amorphous InGaZnO4 of low density (5.53 g/cm³), O atom (bonded to 1 In, 1 Ga and 1 Zn; 3.42 Å from the defect) at interstitial H (charge +1; as a hydroxyl; nearest metals Zn at 2.5 Å, In at 2.6 Å, In at 2.6 Å, In at 2.7 Å and Ga at 2.9 Å) by LAK on r²SCAN geometries (remark: such values missed their lab check; a learned potential made the glass) → ¹⁷O quadrupolar coupling constant C_Q 4.52 MHz